Computed values

Within r2SCAN meta-GGA, a (0 0 1) slab of TaRu$_2$ [I4$_1$/amd] (12.0 Å film) is found to have a surface formation energy of 2.87 J m⁻².

Cu$_2$TeCl$_6$ [R$\bar{3}$] was studied in DFT-LDA, where its m$_e$* equals 0.79 m0.

Within r2SCAN meta-GGA, a (100) film of Sc2Te (about 8 Å thick) is found to have a WF of 3.63 eV.

Within PBEsol+DMFT, V$_{\mathrm{Mn}}^{×}$ in MnCo$_3$Se$_4$ [P$\bar{4}$3m] (32-atom cell) is found to have a largest paramagnetic-state d-shell local moment at long times of 3.636 μ_B and a max. instantaneous d moment of 3.819 μ_B.

The (010) surface of GaAl4AsSb4 [Imm2] (10.7 Å film) was studied in HSE06 hybrid DFT, where its computed band gap equals 1.20 eV.

In the lab, CuGaS2 (phase not stated) shows a band gap of 2.5 eV (single crystal, approximate). copper gallium sulfide [C2/m] was studied in PBEsol+D3(BJ), where its computed band gap equals 0.45 eV.

A (11$\bar{2}$0) slab of KPtO$_6$I [P312] (5.2 Å film) was studied in DFT (PBEsol), where its ionisation energy equals 5.93 eV.

Within DFT (PBEsol), Sn$_{\mathrm{Ge}}$ in Sc$_4$Ge$_2$O [I4/mmm] (1 in 10) is found to have a substitutional energy of 0.35 eV.